Calculated properties

Within vdW-DF, ZrOS in P3m1 is found to have a directionally averaged hole effective mass (harmonic mean) of 0.527 m_0, a Voigt–Reuss–Hill shear modulus of 26.98 GPa, an aggregate Young's modulus Y (VRH) of 68.14 GPa, a C11 of 215.6 GPa and a C12 of 59.96 GPa.

Y2STe2 in P-6m2 was studied in DFT-r2SCAN, where its directionally averaged hole effective mass (harmonic mean) equals 0.269 m_0.